DFT results

TlRbS (R3m), neutral Tl antisite on the Rb site (Tl$_{\mathrm{Rb}}$), relative to the pure elements, supercell of 36 atoms | r2SCAN+D3(BJ) | E$_{form}$: 1.32 eV
Hf4ZnN2S (P-6m2), Se substituting for N, 1 in 8 | DFT (r2SCAN) (remark: doubtful) | substitution energy: 3.94 eV
Ag$_2$YLaCa$_2$Te$_6$ (C2/m) | hybrid DFT (HSE06) (remark: doubtful: it includes the strain energy of another functional's geometry) | mixing enthalpy with respect to Cmcm CaLaAgTe$_3$ and Cmcm CaYAgTe$_3$: -3.886 meV per atom
AcLi$_2$BS$_4$ (100) (I-42m), film thickness 15.8 Å | MS0 | ionisation energy: 6.25 eV